## reaction Ru(CH2CHCHCH2)(PhEt)* → Ru(PhEt)* + CH2CHCHCH2* on Ru(10-11), PhEt: ethylbenzene
rev-vdW-DF2 results
d$_{TS}$(Ru-C), breaking bond: 2.69 angstrom
imaginary frequency of the transition state (magnitude, rigid slab): 31 cm⁻¹
change in forward activation energy on including zero-point energy: 0.01 eV

## the reaction Ru(chd)(CO)* → Ru(chd)* + CO* on Al/Ru-terminated RuAl(110), chd: 1,3-cyclohexadiene
rev-vdW-DF2 results
d$_{TS}$(Ru-C), breaking bond: 2.80 angstrom
imaginary frequency of the transition state (magnitude, rigid slab): 112 cm⁻¹
q$_{ads}$(TS), net Bader charge: -0.69 e
change in forward activation energy on including zero-point energy: -0.01 eV